Calculated properties

* Cu8In4Al4Te15S in P1, temperature: 300: PET-OMAD, anharmonic (SCPH), on a structure that the potential relaxed and DFT didn't anharmonicity σ, without zero-point motion, at 300 K by SCPH in a learned potential 0.27
* CuO6Y3 in P-1, triclinic, temperature: 300: PET-OMAD, anharmonic (SCPH), on a structure that the potential relaxed and DFT didn't anharmonicity σ, without zero-point motion, at 300 K by SCPH in a learned potential 0.21
* SSc2Se2 in C2/m, monoclinic, temperature: 300: PET-OMAD, anharmonic (SCPH), on a structure that the potential relaxed and DFT didn't anharmonicity σ, without zero-point motion, at 300 K by SCPH in a learned potential 0.26